## Mg$_{2}$Ga$_{2}$S$_{5}$ in P$\bar{3}$m1
vdW-DF3-opt2 results
formation energy: -1.09 eV/atom

## Cs2ThI3Cl3 in Pmn2_1, #31
r²SCAN results
formation energy: -2.07 eV/atom

## L21 GdAu$_{2}$In
r²SCAN results
formation energy: -0.74 eV/atom

## TlTiF$_{4}$ in C2/c
r2SCAN+rVV10 results
formation energy: -3.15 eV/atom

## VRe$_{5}$B$_{2}$ in Amm2
r²SCAN results
formation energy: -0.33 eV/atom

## lithium metaarsenate in R3c
r²SCAN results
formation energy: -1.57 eV/atom

## TaWNi$_{3}$Ir$_{3}$ in Pm
r²SCAN results
formation energy: -0.36 eV/atom

## cesium zinc borate fluoride in R32
r2SCAN+rVV10 results
formation energy: -2.39 eV/atom

## Cr$_{2}$TiO$_{5}$ in C2/c
r²SCAN results
formation energy: -2.72 eV/atom

## Sc$_{2}$Sn$_{3}$I$_{8}$Br$_{4}$ in C2/m
r2SCAN+rVV10 results
formation energy: -1.07 eV/atom

## RbLuMg$_{3}$Se$_{5}$ in P6$_{3}$mc
r²SCAN results
formation energy: -1.64 eV/atom

## Mn$_{2}$TiO$_{5}$ in Cc
r2SCAN+U results
formation energy: -2.46 eV/atom